* clean Ru(0001), recoil ejection of Ru from the surface, 8.643 eV of kinetic energy imparted along the outward normal to the outermost Ru, bound to the surface by 9 Ru–Ru bonds, 0.76 nm² supercell at 0 K, one MD run: r2SCAN molecular dynamics max. Ru restoring force 2.91 eV/Å, displacement of Ru along the outward surface normal at the maximum restoring force 1.64 Å, θ_exit (from the surface normal, as the Ru comes clear) 2 degrees, in-plane kinetic energy of Ru on leaving the surface 0.00 eV, E_k(slab) when the Ru gets clear of the surface 0.15 eV, maximum substrate atom displacement at the moment of Ru escape 0.13 Å